Task: estimate the HISS result for a W<sub>Al</sub> center in alpha-aluminum oxide [R-3c, no. 167] (M<sub>tot</sub> = 2 μ_B at q = +1, M<sub>tot</sub> = 3 μ_B at q = 0) (remark: a lower state was found; such barriers missed their lab check, and real ones can be far lower).
Answer: classical electron capture barrier at charge +1 from the configuration coordinate diagram 2.27 eV and non-radiative electron-capture barrier by Marcus theory, starting from charge state +1 2.41 eV

Q: What does DFT-r2SCAN give for Se on O's site in monoclinic ZrO2 [P21/c] (on the O site with 3 Zr neighbours at a mean 2.09 Å, net spin 0 μB at charge +2 and 1 μB at charge +1, in a metastable form at charge +2) (remark: it has rearranged away from the named sites; one charge is never the lowest (negative U); from an extrapolated curve; such barriers missed their lab check, and real ones can be far lower)?
A: The classical electron capture barrier at charge +2 from the configuration coordinate diagram is 0.05 eV.

Q: What does DD-r2SCAN give for the V<sub>Si</sub>–Ge<sub>Si</sub> pair in 4H-silicon carbide (hh configuration (hexagonal Si site + hexagonal Si site), total magnetic moment 3 μB for q = -1 and 2 μB for q = -2, metastable configuration for q = -2) (remark: the spin is unsure; the pair isn't bound at some charges; from an extrapolated curve; such barriers missed their lab check, and real ones can be far lower)?
A: The classical electron capture barrier at charge -1 from the configuration coordinate diagram is 0.15 eV.

Task: estimate the HISS result for a Cr<sub>La</sub> center in A-type lanthana (M<sub>tot</sub> = 2 μ_B at q = +1, M<sub>tot</sub> = 3 μ_B at q = 0) (remark: the host also self-traps holes; such barriers missed their lab check, and real ones can be far lower).
Answer: classical hole-capture energy barrier from the crossing of the configuration-coordinate curves, initial charge 0 0.26 eV and ΔE<sub>b</sub> for h⁺ capture (Marcus), initial charge state 0 0.21 eV

Task: estimate the DD-r2SCAN result for the Li<sub>i</sub>–Ti<sub>Hf</sub> pair in monoclinic hafnia [P2<sub>1</sub>/c, no. 14] (M<sub>tot</sub> = 0 μ_B at q = +1, M<sub>tot</sub> = 1 μ_B at q = 0) (remark: the host also self-traps holes; such barriers missed their lab check, and real ones can be far lower).
Answer: classical hole-capture energy barrier from the crossing of the configuration-coordinate curves, initial charge 0 2.37 eV and ΔE<sub>b</sub> for h⁺ capture (Marcus), initial charge state 0 1.48 eV

Task: estimate the DD-r2SCAN result for the V<sub>O</sub>–N<sub>O</sub> pair in monoclinic gallium(III) oxide (O sites: CN = 4 to Ga, d<sub>avg</sub> = 2.01 Å, and CN = 4 to Ga, d<sub>avg</sub> = 2.01 Å, M = 1 μB (q = +2), 0 μB (q = +1), metastable at q = +2) (remark: such barriers missed their lab check, and real ones can be far lower).
Answer: classical electron capture barrier at charge +2 from the configuration coordinate diagram 0.88 eV and non-radiative electron-capture barrier by Marcus theory, starting from charge state +2 0.67 eV

Task: estimate the DD-r2SCAN result for the V<sub>Al</sub>–C<sub>N</sub> pair in aluminum nitride (M<sub>tot</sub> = 1 μ_B at q = +3, M<sub>tot</sub> = 0 μ_B at q = +2) (remark: it has rearranged away from the named sites; the same atoms are lower as another defect; an unsure charge correction; the carrier changes its orbital on the way; from an extrapolated curve; such barriers missed their lab check, and real ones can be far lower).
Answer: classical hole-capture energy barrier from the crossing of the configuration-coordinate curves, initial charge +2 0.04 eV

Q: What does HISS give for an Y<sub>Ti</sub> center in anatase titanium dioxide [I4<sub>1</sub>/amd, no. 141] (M<sub>tot</sub> = 1 μ_B at q = 0, M<sub>tot</sub> = 0 μ_B at q = -1) (remark: the same atoms are lower as another defect; such barriers missed their lab check, and real ones can be far lower)?
A: The classical electron capture barrier at charge 0 from the configuration coordinate diagram is 0.25 eV and the non-radiative electron-capture barrier by Marcus theory, starting from charge state 0 is 0.21 eV.

Task: estimate the DD-r2SCAN result for the N<sub>O</sub>–Li<sub>Zn</sub> pair in IGZO [P2/m, no. 10] (cation-ordered structure, O site coordinated by 2 Ga + 2 Zn, average distance 2.03 Å, total magnetic moment 1 μB for q = +3 and 2 μB for q = +2, metastable configuration for q = +3) (remark: it has rearranged away from the named sites; one charge is never the lowest (negative U); from an extrapolated curve; such barriers missed their lab check, and real ones can be far lower).
Answer: classical electron capture barrier at charge +3 from the configuration coordinate diagram 0.66 eV, non-radiative electron-capture barrier by Marcus theory, starting from charge state +3 0.93 eV and ΔE<sub>b</sub> for h⁺ capture (Marcus), initial charge state +2 0.22 eV

Task: estimate the DFT-r2SCAN result for a Ga<sub>As</sub> center in gallium arsenide (M<sub>tot</sub> = 1 μ_B at q = -1, M<sub>tot</sub> = 0 μ_B at q = -2) (remark: such barriers missed their lab check, and real ones can be far lower).
Answer: classical electron capture barrier at charge -1 from the configuration coordinate diagram 0.04 eV, non-radiative electron-capture barrier by Marcus theory, starting from charge state -1 0.08 eV and ΔE<sub>b</sub> for h⁺ capture (Marcus), initial charge state -2 0.24 eV

Q: What does DFT-HSE06 give for a C<sub>O</sub> center in ordered Hf<sub>0.5</sub>Zr<sub>0.5</sub>O<sub>2</sub> [Pc, no. 7] (on the O sublattice with 2 Hf and 2 Zr neighbours, average bond length 2.19 Å, total magnetization 1 μB for q = -1 and 0 μB for q = -2) (remark: one charge is never the lowest (negative U); the host also self-traps holes; from an extrapolated curve; such barriers missed their lab check, and real ones can be far lower)?
A: The classical hole-capture energy barrier from the crossing of the configuration-coordinate curves, initial charge -2 is 1.00 eV.

Task: estimate the DFT-HSE06 result for interstitial Si in diamond cubic Si [Fd-3m] (net spin 0 μB at charge +2 and 1 μB at charge +1) (remark: one charge is never the lowest (negative U); from an extrapolated curve; such barriers missed their lab check, and real ones can be far lower).
Answer: classical electron capture barrier at charge +2 from the configuration coordinate diagram 0.11 eV, non-radiative electron-capture barrier by Marcus theory, starting from charge state +2 0.02 eV and ΔE<sub>b</sub> for h⁺ capture (Marcus), initial charge state +1 0.14 eV

Task: estimate the DFT-HSE06 result for the V<sub>In</sub>–Ga<sub>In</sub> pair in bixbyite indium(III) oxide [Ia-3, no. 206] (In sites: CN = 6 to O, d<sub>avg</sub> = 2.18 Å, and CN = 6 to O, d<sub>avg</sub> = 2.19 Å, M = 1 μB (q = -2), 0 μB (q = -3), metastable at q = -2) (remark: one charge is never the lowest (negative U); the carrier changes its orbital on the way; the host also self-traps holes; from an extrapolated curve; such barriers missed their lab check, and real ones can be far lower).
Answer: classical hole-capture energy barrier from the crossing of the configuration-coordinate curves, initial charge -3 0.17 eV

Task: estimate the DFT-HSE06 result for the V<sub>N</sub>–P<sub>N</sub> pair in gallium nitride (M<sub>tot</sub> = 1 μ_B at q = 0, M<sub>tot</sub> = 0 μ_B at q = -1) (remark: such barriers missed their lab check, and real ones can be far lower).
Answer: classical electron capture barrier at charge 0 from the configuration coordinate diagram 0.04 eV, non-radiative electron-capture barrier by Marcus theory, starting from charge state 0 0.04 eV, classical hole-capture energy barrier from the crossing of the configuration-coordinate curves, initial charge -1 2.46 eV and ΔE<sub>b</sub> for h⁺ capture (Marcus), initial charge state -1 1.66 eV

Q: What does DD-r2SCAN give for an Os<sub>Zn</sub> center in zinc oxide (M<sub>tot</sub> = 1 μ_B at q = +3, M<sub>tot</sub> = 0 μ_B at q = +2) (remark: from an extrapolated curve; such barriers missed their lab check, and real ones can be far lower)?
A: The classical electron capture barrier at charge +3 from the configuration coordinate diagram is 0.31 eV and the classical hole-capture energy barrier from the crossing of the configuration-coordinate curves, initial charge +2 is 0.08 eV.

Task: estimate the DFT-HSE06 result for a Sb<sub>Y</sub> center in C-type yttria (Y site, CN = 6 (O), d<sub>avg</sub> = 2.28 Å, M = 0 μB (q = 0), 1 μB (q = -1), metastable at q = 0) (remark: one charge is never the lowest (negative U); the carrier changes its orbital on the way; one vibration describes it poorly; from an extrapolated curve; such barriers missed their lab check, and real ones can be far lower).
Answer: classical electron capture barrier at charge 0 from the configuration coordinate diagram 0.14 eV and non-radiative electron-capture barrier by Marcus theory, starting from charge state 0 0.10 eV